DFT results

LAK predicts that a neutral W vacancy (next to 4 Nb and 4 W) in Nb2W3 (I4/mmm) (25-atom cell) has a N(E) within ~0.4 eV of E$_F$ of 0.634 states/eV per atom.
DFT (r2SCAN) gives a neutral Zr$_\text{Ti}$ center in trigonal ZrTi$_2$N$_3$ (P-3m1) (24-atom cell) a N(E) within ~0.4 eV of E$_F$ of 0.366 states/eV per atom.
rev-vdW-DF2 predicts that Ge7C (P3m1) has a N(E) within ~0.4 eV of E$_F$ of 0.131 states/eV per atom.
DFT-PBEsol predicts that inverse perovskite La$_3$InN has a N(E) within ~0.4 eV of E$_F$ of 0.564 states/eV per atom.
DFT-PBEsol predicts that Cd4S3Se (R-3m) has a N(E) within ~0.4 eV of E$_F$ of 0.106 states/eV per atom.
r2SCAN+D3(BJ) predicts that a neutral La vacancy in fluorite-type LaH2 (Fm-3m) (48-atom cell) has a N(E) within ~0.4 eV of E$_F$ of 0.285 states/eV per atom.
DFT-PBEsol gives an O$_\text{B}$ center in tetragonal LuNi$_2$B$_2$C (I4/mmm) (1 in 10) a N(E) within ~0.4 eV of E$_F$ of 0.360 states/eV per atom.
DFT-PBEsol predicts that a Ga$_\text{Si}$ center (site 1 of 4) in monoclinic IrPt$_3$Si$_4$ (Pm) (25% Ga) has a N(E) within ~0.4 eV of E$_F$ of 0.183 states/eV per atom.
DFT (r2SCAN) gives rhombohedral ordered InAs$_{0.4}$Sb$_{0.6}$ (R3m) (remark: doubtful) a N(E) within ~0.4 eV of E$_F$ of 0.036 states/eV per atom.
DFT-PBE predicts that a Pb$_\text{Tl}$ center in hexagonal Tl$_2$VCS (P-6m2) (25% Pb) has a N(E) within ~0.4 eV of E$_F$ of 0.502 states/eV per atom, a spin polarization near E$_F$ of 47.67 %, a net μ$_{spin}$ per cell of 1.663 μ_B and a maximum local spin moment of 0.890 μ_B.
RPBE predicts that a Ga$_\text{Al}$ center in trigonal CaAl$_2$Si$_2$ (P-3m1) (25% Ga) has a N(E) within ~0.4 eV of E$_F$ of 0.146 states/eV per atom.
DFT-PBEsol gives a neutral Al$_\text{i}$ center in orthorhombic AgCd$_2$AlTe$_4$ (Pmm2) (32-atom cell) a N(E) within ~0.4 eV of E$_F$ of 0.118 states/eV per atom.
DFT (LDA) gives Pb substituting for Al (next to 10 Al and 2 Mo) in MoAl5 (C2/c) (1 in 30) a N(E) within ~0.4 eV of E$_F$ of 0.289 states/eV per atom.
r2SCAN+rVV10 gives a neutral Zr$_\text{i}$ center in hexagonal ZrSSe (P6$_3$mc) (24-atom cell) (remark: doubtful) a N(E) within ~0.4 eV of E$_F$ of 0.471 states/eV per atom.
DFT (r2SCAN) gives a neutral V$_\text{C}$ center in tetragonal YB$_2$C$_2$ (P4/mbm) (40-atom cell) a N(E) within ~0.4 eV of E$_F$ of 0.172 states/eV per atom.
SCAN predicts that monoclinic NbMoPt$_4$Si$_6$ (Pm) has a N(E) within ~0.4 eV of E$_F$ of 0.206 states/eV per atom.